Calculated properties

Within DFT-PBEsol, monoclinic Zn4TaPN6 (Cm) is found to have a polycrystalline transverse sound velocity of 3.273 km/s and a Debye temperature ΘD from the average sound velocity of 484.6 K. Within WC, monoclinic Sc2InAlN4 (P2/m) is found to have an effective mass of electrons of 0.50 mₑ. Within DFT-PBEsol, orthorhombic W3VCN (Imm2) is found to have a Debye temperature ΘD from the average sound velocity of 512.8 K. Within DFT-HSE06, PtAu2Zn3 (P4/mmm) is found to have a softest optical mode frequency at q = 0 (negative if unstable) of 45.27 1/cm.